First-principles data

Crystal & System & Method & Remark & Energy relative to the polar o-phase (Pca2_1) [meV per formula unit] \\
\hline
tetragonal polymorph of ZrO$_{2}$ (P42/nmc) with 12.5% of its cation sites taken by Sc and 6.25% by Mo & 0 GPa, Zr$_{26}$Sc$_{4}$Mo$_{2}$O$_{64}$ quasirandom supercell, single configuration & r²SCAN+rVV10 & this method missed its lab check & -6.6 \\
orthorhombic Hf$_{0.5}$Zr$_{0.5}$O$_{2}$ (Pbcn, nonpolar) doped with 3.12 cation% Sc and 1.56 anion% F & 0 GPa, Zr$_{16}$Hf$_{15}$ScO$_{63}$F quasirandom supercell, single configuration & r²SCAN+rVV10 & not checked against measurements & 92.3 \\
P21/c HfO$_{2}$ with 6.25% of the cations replaced by Ba and 6.25% by Mo & 0 GPa, Hf$_{28}$Ba$_{2}$Mo$_{2}$O$_{64}$ quasirandom supercell, single configuration & HSE06 on r²SCAN+rVV10 geometries & not checked against measurements & -54.5 \\
tetragonal polymorph of HfO$_{2}$ (P42/nmc) with 6.25% of its cation sites taken by Si and 6.25% by Sn & 0 GPa, Hf$_{28}$Si$_{2}$Sn$_{2}$O$_{64}$ quasirandom supercell, single configuration & GGA-PBEsol & the same calculation in r2SCAN+rVV10 missed its lab check; the polar phase is strongly distorted; the tetragonal cell is distorted, and is tetragonal only on average & -29.6 \\
magnesium-doped Hf$_{0.75}$Zr$_{0.25}$O$_{2}$, antipolar orthorhombic phase (Pbca), 6.25% of cation sites doped, 3.12% of oxygen sites vacant as compensation & 0 GPa, Hf$_{23}$Zr$_{7}$Mg$_{2}$O$_{62}$ quasirandom supercell, single configuration & HSE06 on r²SCAN+rVV10 geometries & not checked against measurements & -8.9 \\
tetragonal polymorph of HfO$_{2}$ (P42/nmc) with 6.25% of its cation sites taken by Sc and 6.25% by V & 0 GPa, Hf$_{28}$Sc$_{2}$V$_{2}$O$_{64}$ quasirandom supercell, single configuration & r²SCAN & the same calculation in r2SCAN+rVV10 missed its lab check; the tetragonal cell is distorted, and is tetragonal only on average & 7.2 \\
monoclinic (P21/c) HfO2 with Sc on 6.25% of the cation sites and H on 3.12% of the anion sites & stress-free, one quasi-random Hf30Sc2O62H2 cell & DFT-LDA & not checked against measurements & -54.2 \\
chromium-doped Hf$_{0.5}$Zr$_{0.5}$O$_{2}$, antipolar orthorhombic phase (Pbca), 12.5% of cation sites doped, 3.12% of oxygen sites vacant as compensation & 0 GPa, Hf$_{14}$Zr$_{14}$Cr$_{4}$O$_{62}$ quasirandom supercell, single configuration & GGA-PBEsol & not checked against measurements & -2.9 \\
yttrium-doped Hf$_{0.25}$Zr$_{0.75}$O$_{2}$, antipolar orthorhombic phase (Pbca), 6.25% of cation sites doped, 1.56% of oxygen sites vacant as compensation & 0 GPa, Zr$_{23}$Hf$_{7}$Y$_{2}$O$_{63}$ quasirandom supercell, single configuration & DFT-LDA & not checked against measurements & -10.3 \\
aluminum and chlorine co-doped monoclinic ZrO$_{2}$ (P21/c) with cation-site and anion-site dopant fractions of 3.12% and 1.56% respectively & 0 GPa, Zr$_{31}$AlO$_{63}$Cl quasirandom supercell, single configuration & r²SCAN & not checked against measurements & -47.0 \\
monoclinic (P21/c) ZrO2 with N on 3.12% of the anion sites and F on 3.12% of the anion sites & stress-free, Zr32O60N2F2 cell & r²SCAN & not checked against measurements & -56.8 \\
Hf$_{0.25}$Zr$_{0.75}$O$_{2}$, tetragonal, S.G. P42/nmc, 6.25% of cation sites occupied by Si & 0 GPa, Zr$_{23}$Hf$_{7}$Si$_{2}$O$_{64}$ quasirandom supercell, single configuration & r²SCAN & the same calculation in r2SCAN+rVV10 missed its lab check; a more distorted form of the stress-free polar phase is lower & -33.6 \\
tetragonal (P42/nmc) Hf0.75Zr0.25O2 with Al on 12.5% of the cation sites and compensating vacancies on 3.12% of the O sites & stress-free, one quasi-random Hf21Zr7Al4O62 cell & r²SCAN & the same calculation in r2SCAN+rVV10 missed its lab check; the tetragonal cell is distorted, and is tetragonal only on average & -39.6 \\
tetragonal Hf$_{0.5}$Zr$_{0.5}$O$_{2}$ (P42/nmc) whose cation sites are 6.25% La and 6.25% Gd and whose O sites are 3.12% vacant for charge compensation & 0 GPa, Hf$_{14}$Zr$_{14}$La$_{2}$Gd$_{2}$O$_{62}$ quasirandom supercell, single configuration & r²SCAN & the same calculation in r2SCAN+rVV10 missed its lab check; the tetragonal cell has distorted in this method & -14.7 \\
P21/c ZrO$_{2}$ with 6.25% of the cations replaced by Sc and 3.12% by Mo & 0 GPa, Zr$_{29}$Sc$_{2}$MoO$_{64}$ quasirandom supercell, single configuration & GGA-PBEsol & not checked against measurements & -51.2 \\
Hf$_{0.5}$Zr$_{0.5}$O$_{2}$ in the antipolar Pbca structure, dual-substituted on the cation sublattice with 9.38% Y and 9.38% V & 0 GPa, Hf$_{13}$Zr$_{13}$Y$_{3}$V$_{3}$O$_{64}$ quasirandom supercell, single configuration & r²SCAN & not checked against measurements; the polar phase is strongly distorted & 31.2 \\